{"formula": "La2Mn2O3Se2", "sg": "I4/mmm, #139", "xc": "SevenNet-l3i5 (machine-learned potential)", "remark": "not the ground state", "volume [Å³/atom]": 18.5}
{"formula": "GeNbPt", "sg": "P-6m2, #187", "case": "(11-20)-oriented surface, 6.5-Å-thick slab", "xc": "MS-PBEl", "density of states within about 0.2 eV of the Fermi energy [states/eV per atom]": 0.785}
{"formula": "Ge2La2OY2", "sg": "I4/mmm, #139", "case": "(100)-oriented surface, 4.5-Å-thick slab", "xc": "HISS", "density of states within about 0.2 eV of the Fermi energy [states/eV per atom]": 0.673}
{"formula": "ordered GaTe0.5S0.5", "sg": "C2/m, #12", "case": "freestanding sheet, 1L", "xc": "PBEsol+D3(BJ)", "remark": "doubtful", "m_h* (harmonic average over directions) [m_e]": 3.001}
{"formula": "Cs2PdCuCl6", "sg": "I4/mmm", "case": "I substituting for Cl (next to 1 Cu), 1 in 24", "xc": "r2SCAN+SOC", "density of states within about 0.4 eV of the Fermi energy [states/eV per atom]": 0.279}
{"formula": "Ag3CoCu3Ru", "sg": "P2/m, #10", "xc": "GGA-PBEsol", "net magnetization [Bohr magnetons per atom]": 0.25}
{"formula": "CuAg3", "sg": "P63/mmc", "xc": "r²SCAN", "volume [Å³/atom]": 16.0}
{"formula": "AlGa5P4Sb2", "sg": "Pmm2, #25", "case": "germanium atom occupying a phosphorus lattice site (Ge_P) (next to 4 Ga), site fraction 1/8", "xc": "r²SCAN", "remark": "doubtful", "net spin magnetisation per cell [μ_B]": 0.333, "maximum atom-resolved spin moment [μ_B]": 0.053}
{"formula": "CdZnIn4O8", "sg": "R3m", "case": "neutral Zn vacancy, 56-atom cell, from the pure elements", "xc": "GGA-PBEsol", "formation energy E_f [eV]": 5.51}
{"formula": "ordered AlP0.8Sb0.2", "sg": "I-4, #82", "case": "neutral vacant antimony site (Va_Sb), supercell size: 40 atoms", "xc": "HSE06", "mean outward relaxation of the nearest neighbours around the defect [Å]": -0.304, "greatest distance moved by any host atom [Å]": 0.359}
{"formula": "ZrTi3O8", "sg": "Cm", "xc": "SevenNet-l3i5 (machine-learned potential)", "volume [Å³/atom]": 13.0}
{"formula": "InSiTe3", "sg": "P-31m, #162", "case": "beryllium atom occupying a tellurium lattice site (Be_Te), site fraction 1/18", "xc": "HSE06+SOC", "calculated widest DOS gap near the Fermi level E_F [eV]": 0.504, "calculated E_gap (HOMO-LUMO) [eV]": 0.504}
{"formula": "cubic CdS", "sg": "F-43m, #216", "expt.": "band gap = 2.42 eV (sphalerite, 298 K)", "xc": "HSE06", "calculated widest DOS gap near the Fermi level E_F [eV]": 2.109, "calculated E_gap (HOMO-LUMO) [eV]": 2.109}
{"formula": "Ruddlesden-Popper Ba2SnO4", "sg": "I4/mmm", "case": "Cd substituting for Sn, 1 in 5", "xc": "r²SCAN", "cell parameter a [Å]": 4.178, "lattice parameter c [Å]": 13.32, "avg. dopant–NN distance (6 neighbors) [Å]": 2.174, "change in average atomic volume [%]": 0.975}
{"formula": "wurtzite BP", "case": "nickel atom occupying a boron lattice site (Ni_B), site fraction 1/36", "xc": "LDA", "remark": "doubtful", "net spin magnetisation per cell [μ_B]": 0.951, "maximum atom-resolved spin moment [μ_B]": 0.358}
{"formula": "GeLa3Pd3", "sg": "Imm2, #44", "case": "(010)-oriented surface, 10.8-Å-thick slab", "xc": "GGA-PBEsol", "density of states within about 0.2 eV of the Fermi energy [states/eV per atom]": 0.674}
{"formula": "CSSc4Se2", "sg": "I-4m2, #119", "xc": "BEEF-vdW", "formation energy [eV atom⁻¹]": -1.40}
{"formula": "ordered In0.2Al0.8Sb", "sg": "Imm2, #44", "xc": "GGA-PBEsol", "remark": "doubtful", "electron band mass [m_e]": 0.07}
{"formula": "N2OZr2", "sg": "I4/mmm, #139", "case": "(100)-oriented surface, 12.0-Å-thick slab", "xc": "r2SCAN+rVV10", "conduction band minimum below the vacuum level [eV]": 2.50}
{"formula": "C6TaV5", "sg": "C2/m, #12", "xc": "r²SCAN", "formation energy [eV atom⁻¹]": -0.59}
{"formula": "PPtRu", "sg": "F-43m, #216", "xc": "r²SCAN", "calculated band-gap energy [eV]": 0.00}
{"formula": "ordered WS1.5Se0.5", "sg": "Imm2, #44", "case": "neutral interstitial oxygen atom (O_i), 24-atom supercell, elemental reference states", "xc": "HSE06+D3(BJ)", "remark": "doubtful: it includes the strain energy of another functional's geometry", "formation energy E_f [eV]": -0.09}
{"formula": "CdGa2In2Se4Te4Zn", "sg": "C2, #5", "xc": "MS0", "remark": "doubtful: it includes the strain energy of another functional's geometry", "formation energy [eV atom⁻¹]": -0.48}
{"formula": "Co2IrPt", "sg": "P4/nmm, #129", "case": "(100)-oriented surface, 3.7-Å-thick slab", "xc": "HSE06", "work function φ [eV]": 4.83}
{"formula": "ZnTa2N4", "sg": "I41/amd", "case": "Ga substituting for Zn, 1 in 4", "xc": "HSE06", "calculated widest DOS gap near the Fermi level E_F [eV]": 1.049, "calculated E_gap (HOMO-LUMO) [eV]": 0.000}
{"formula": "O10P2TaV", "sg": "P4mm, #99", "xc": "MACE-MPA-0 (machine-learned potential)", "bulk modulus B_0 [GPa]": 83}
{"formula": "Bi2F8Fe", "sg": "C2/m, #12", "case": "(110)-oriented surface, 11.5-Å-thick slab", "xc": "HSE06", "maximum atom-resolved spin moment [μ_B]": 3.602}
{"formula": "Ca2GeSiZn2", "sg": "P-6m2, #187", "xc": "LDA", "remark": "doubtful: the average over energy may be far from the value at the Fermi level itself, and can even change the other way", "density of states within about 0.4 eV of the Fermi energy [states/eV per atom]": 0.284}
{"formula": "AgZnCdAlS4", "sg": "I-4", "xc": "r²SCAN", "volume [Å³/atom]": 21.7}
{"formula": "Al2CuLiSe4", "sg": "I-42m, #121", "case": "germanium atom occupying an aluminum lattice site (Ge_Al), site fraction 1/8", "xc": "r²SCAN", "substitutional energy [eV]": 2.55}
{"formula": "HfIn5Lu2", "sg": "Cmmm, #65", "xc": "r²SCAN", "formation energy [eV atom⁻¹]": -0.36}
{"formula": "Bi2S2Se", "sg": "Immm, #71", "case": "(100)-oriented surface, 12.2-Å-thick slab", "xc": "GGA-PBEsol", "remark": "doubtful: the cells may differ in a second way, such as a distortion that only some of them made, so their differences needn't come from the stated change", "calculated band-gap energy [eV]": 1.25}